formula	system	functional	remark	result
heavily sulfur-doped GaP (F-43m, 1.5×10²¹ dopant atoms/cm³ on 6.25% of the phosphorus sites)	periodic array of neutral dopants, at the undoped r2SCAN lattice	DFT-r2SCAN	not checked against measurements	change in Fermi level penetration into the conduction band caused by the spin–orbit interaction (undoped host, rigid-band model, matched electron concentration) 0.000 eV
3C-SiC (space group F-43m) doped with 3.0×10²¹ cm⁻³ Se occupying 6.25% of the C sites	periodic array of neutral dopants, at the undoped r2SCAN lattice	DFT-r2SCAN	not checked against measurements	change in Fermi level penetration into the conduction band caused by the spin–orbit interaction (undoped host, rigid-band model, matched electron concentration) 0.000 eV
hydrogen-doped anatase TiO2 (I41/amd), 3.12% O-site substitution, 1.8×10²¹ cm⁻³	periodic array of neutral dopants, at the undoped r2SCAN lattice	DFT-r2SCAN	not checked against measurements	change in Fermi level penetration into the conduction band caused by the spin–orbit interaction (undoped host, rigid-band model, matched electron concentration) 0.000 eV
zinc-doped InSb (F-43m) with a dopant concentration of 2.3×10²⁰ atoms/cm³ (1.56% of the indium replaced)	periodic array of neutral dopants, at the undoped r2SCAN+rVV10 lattice	DFT-r2SCAN	not checked against measurements	Δ(E_V − E_F) due to SOC for the undoped host with rigid bands at the same hole concentration p 0.124 eV
heavily doped Ge (Fd-3m) with Cd substituting for 0.781% of the host atoms (3.4×10²⁰ cm⁻³)	periodic array of neutral dopants, at the undoped r2SCAN lattice, conduction band edge taken at L	DFT-r2SCAN	not checked against measurements	Δ(E_V − E_F) due to SOC for the undoped host with rigid bands at the same hole concentration p 0.091 eV